Calculated properties

| compound | case | functional | remark | result |
|---|---|---|---|---|
| clean Cu(111) surface | (2,4-dimethylpentadienyl)(ethylcyclopentadienyl)ruthenium adsorbed on a full inhibitor layer of butanethiol (bound by BuSH → C4H9S* + ½ H2; 6.1 per nm²), less one molecule per cell,, at a gas pressure of 10 Pa, in a 1.48 nm² simulation cell | transition-state theory on optB88-vdW//r2SCAN+rVV10 | not checked against measurements; with estimated vibrations | lg θeq for molecular adsorption at 250 °C, with no reactions considered -7.8 |
| clean TiN(100) surface | dicarbonyl(cyclopentadienyl)(ethyl)ruthenium adsorbed on a full inhibitor layer of acetic acid (bound by AcOH → C2H3O2* + ½ H2; 5.6 per nm²), at a gas pressure of 10 Pa, in a 1.78 nm² simulation cell | transition-state theory on r2SCAN+rVV10 | not checked against measurements; with estimated vibrations | lg θeq for molecular adsorption at 250 °C, with no reactions considered -10.3 |
| clean Ru(0001) surface | tris(acetylacetonato)iridium adsorbed, at a gas pressure of 10 Pa, in a 1.57 nm² simulation cell | transition-state theory on r2SCAN+rVV10 | crowded by its periodic images; the adsorbed molecule has a nearly broken bond | lg θeq for molecular adsorption at 250 °C, with no reactions considered 0.0 |
| a-SiO2 (4.1 OH/nm²) | bis(ethylcyclopentadienyl)ruthenium adsorbed on a full inhibitor layer of (dimethylamino)dimethyl(3,3,3-trifluoropropyl)silane (bound by SiMe2(C2H4CF3)(NMe2) + H* → SiC5H10F3* + C2H7N; 2.1 per nm²), less one molecule per cell,, at a gas pressure of 10 Pa, in a 1.45 nm² simulation cell | transition-state theory on optB88-vdW//r2SCAN+rVV10 | not checked against measurements; one patch of a glass that a learned potential made; the slab has a lower form; with estimated vibrations | lg θeq for molecular adsorption at 250 °C, with no reactions considered -1.1 |
| hydroxylated monoclinic HfO2(-111), with 2.3 terminal OH and 2.3 bridging OH per nm² | MoO2Cl2 adsorbed on a full inhibitor layer of butanethiol (bound by BuSH + OH* → C4H9S* + H2O; 3.8 per nm²), less one molecule per cell,, 1.31 nm² cell, gas at 10 Pa | transition-state theory on HSE06-D3(BJ)//r2SCAN+rVV10 | not checked against measurements; with estimated vibrations | lg θeq for molecular adsorption at 400 °C, with no reactions considered 0.0 |
| clean W(110) surface | MoF6 adsorbed on a full inhibitor layer of butylphosphonic acid (bound by BuPO3H2 → PC4H10O3* + ½ H2; 5.4 per nm²), less one molecule per cell,, at a gas pressure of 10 Pa, in a 1.48 nm² simulation cell | transition-state theory on rev-vdW-DF2//r2SCAN+rVV10 | not checked against measurements; the reference layer relaxed to a lower form; with estimated vibrations | lg θeq for molecular adsorption at 400 °C, with no reactions considered 0.0 |
| bare Mo(110) | (tert-butylimido)tris(dimethylamido)tantalum adsorbed on a full inhibitor layer of (dimethylamino)trimethylsilane (bound by SiMe3(NMe2) → SiC5H14N* + ½ H2; 2.0 per nm²), less one molecule per cell,, 1.54 nm² cell, gas at 10 Pa | transition-state theory on r2SCAN+rVV10 | not checked against measurements; with estimated vibrations | lg θeq for molecular adsorption at 250 °C, with no reactions considered 0.0 |
| a-Al2O3 (7.2 OH/nm²) | Mo(CO)6 adsorbed on a full inhibitor layer of octylphosphonic acid (bound by OctPO3H2 → OctPO3H2*; 4.5 per nm²), at a gas pressure of 10 Pa, in a 1.11 nm² simulation cell | transition-state theory on ωB97M-V//r2SCAN+rVV10 | not checked against measurements; one patch of a glass that a learned potential made; the reference layer relaxed to a lower form; the slab has a lower form; with estimated vibrations | lg θeq for molecular adsorption at 250 °C, with no reactions considered -7.9 |
| clean TiC(100) surface | bis(cyclopentadienyl)ruthenium adsorbed, at a gas pressure of 10 Pa, in a 1.21 nm² simulation cell | transition-state theory on rev-vdW-DF2//r2SCAN+rVV10 | not checked against measurements | lg θeq for molecular adsorption at 250 °C, with no reactions considered -7.2 |
| wurtzite CoO(0001) with 5.7 bridging OH per nm² (a model of cobalt's native oxide) | tetrakis(dimethylamido)hafnium adsorbed on a full inhibitor layer of butylphosphonic acid (bound by BuPO3H2 → PC4H10O3* + H*; 2.8 per nm²), less one molecule per cell,, 1.40 nm² cell, gas at 10 Pa | transition-state theory on optB88-vdW//r2SCAN+rVV10 | not checked against measurements; this method nearly closes the oxide's gap; with estimated vibrations | lg θeq for molecular adsorption at 250 °C, with no reactions considered -3.9 |
| amorphous WO3 surface bearing 4.1 OH groups per square nanometer, a model of the native oxide on W metal | MoO2Cl2 adsorbed on a full inhibitor layer of butylphosphonic acid (bound by BuPO3H2 + OH* → PC4H10O3* + H2O; 1.4 per nm²), at a gas pressure of 10 Pa, in a 1.46 nm² simulation cell | transition-state theory on rev-vdW-DF2//r2SCAN+rVV10 | not checked against measurements; one patch of a glass that a learned potential made; with estimated vibrations | lg θeq for molecular adsorption at 400 °C, with no reactions considered -10.4 |